DFT results

DFT (r2SCAN) gives the (010) surface of Ba2TiS3Se (Immm) (9.8 Å film) a mean nearest-neighbour distance of 2.624 Å, a film thickness measured between the outermost atomic centers of 8.393 Å and a minimum distance between any two atoms of 2.377 Å.
DFT (PBEsol) gives Zr2CuZn6 (P-3m1) a bulk modulus K of 116 GPa.